{"compound": "orthorhombic BaSbH", "space_group": "Imm2", "method": "r2SCAN+rVV10", "net magnetic moment [μB/atom]": 0.00}
{"compound": "orthorhombic NbSb", "space_group": "Cmcm", "method": "r2SCAN+rVV10", "net magnetic moment [μB/atom]": 0.00}
{"compound": "tetragonal CsAuBr2Cl", "space_group": "I4/mmm", "method": "r2SCAN+rVV10", "net magnetic moment [μB/atom]": 0.00}
{"compound": "tetragonal Ge2SbTe2", "space_group": "I4/mmm", "method": "r2SCAN", "net magnetic moment [μB/atom]": 0.00}
{"compound": "tetragonal CsHTe", "space_group": "P4/nmm", "method": "r2SCAN+rVV10", "net magnetic moment [μB/atom]": 0.00}
{"compound": "trigonal Ni2ZnGe2", "space_group": "P-3m1", "method": "r2SCAN", "net magnetic moment [μB/atom]": 0.00}
{"compound": "hexagonal Ti2AlN", "space_group": "P63/mmc", "method": "r2SCAN+rVV10", "net magnetic moment [μB/atom]": 0.00}
{"compound": "tetradymite (Bi2Te2S)", "method": "r2SCAN", "net magnetic moment [μB/atom]": 0.00}
{"compound": "hexagonal Ti2AsSe", "space_group": "P-6m2", "method": "PBEsol", "net magnetic moment [μB/atom]": 0.00}
{"compound": "cubic Ti4Mo3Zn", "space_group": "Im-3m", "method": "PBE", "net magnetic moment [μB/atom]": 0.00}
{"compound": "tetragonal ScTiN2", "space_group": "I41/amd", "method": "PBEsol", "net magnetic moment [μB/atom]": 0.00}
{"compound": "K2Se3", "space_group": "Cmc21", "method": "PBEsol", "net magnetic moment [μB/atom]": 0.00}
{"compound": "rhombohedral CoAl3O6", "space_group": "R3", "method": "r2SCAN", "net magnetic moment [μB/atom]": 0.00}
{"compound": "tetragonal Cu3InSe4", "space_group": "P-4m2", "method": "PBEsol", "net magnetic moment [μB/atom]": 0.00}
{"compound": "orthorhombic NaAlS2", "space_group": "Pna21", "method": "r2SCAN+rVV10", "net magnetic moment [μB/atom]": 0.00}
{"compound": "cubic Sc3PbC", "space_group": "Pm-3m", "method": "PBEsol", "net magnetic moment [μB/atom]": 0.00}
{"compound": "orthorhombic Na5(HPO4)(PO4)", "space_group": "Pmn21", "method": "r2SCAN", "net magnetic moment [μB/atom]": 0.00}
{"compound": "rhombohedral Au5Ga4Sb3", "space_group": "R-3m", "method": "PBEsol", "net magnetic moment [μB/atom]": 0.00}
{"compound": "triclinic (C4H5O2N3)(NH3)", "space_group": "P1", "method": "r2SCAN+D4", "net magnetic moment [μB/atom]": 0.00}
{"compound": "HfTiCl4", "space_group": "Cm", "method": "r2SCAN+D4", "net magnetic moment [μB/atom]": 0.00}
{"compound": "hexagonal K2AgBi", "space_group": "P63/mmc", "method": "r2SCAN+rVV10", "net magnetic moment [μB/atom]": 0.00}
{"compound": "RbNaMg2F6", "space_group": "I4mm", "method": "r2SCAN", "net magnetic moment [μB/atom]": 0.00}
{"compound": "tetragonal Li4MoO5", "space_group": "I4", "method": "r2SCAN+rVV10", "net magnetic moment [μB/atom]": 0.00}
{"compound": "LiNbO3-type MgGeO3", "method": "r2SCAN+rVV10", "net magnetic moment [μB/atom]": 0.00}
{"compound": "MgRh6Ir", "space_group": "Fm-3m", "method": "r2SCAN", "net magnetic moment [μB/atom]": 0.00}
{"compound": "orthorhombic Pd3Sb", "space_group": "Cmcm", "method": "r2SCAN", "net magnetic moment [μB/atom]": 0.00}
{"compound": "trigonal Sb2Te3", "space_group": "P-3m1", "method": "optB86b-vdW", "net magnetic moment [μB/atom]": 0.00}
{"compound": "tetragonal V3Ga2Al7", "space_group": "I4/mmm", "method": "r2SCAN", "net magnetic moment [μB/atom]": 0.00}
{"compound": "Ca3PCl3", "space_group": "Pm-3m", "method": "r2SCAN+rVV10", "net magnetic moment [μB/atom]": 0.00}
{"compound": "tetragonal Ba4Bi5Te3", "space_group": "P4/mmm", "method": "r2SCAN", "net magnetic moment [μB/atom]": 0.00}
{"compound": "K2NbO3(OH)", "space_group": "Pc", "method": "r2SCAN", "net magnetic moment [μB/atom]": 0.00}
{"compound": "double perovskite Sr2AlSbO6", "method": "r2SCAN", "net magnetic moment [μB/atom]": 0.00}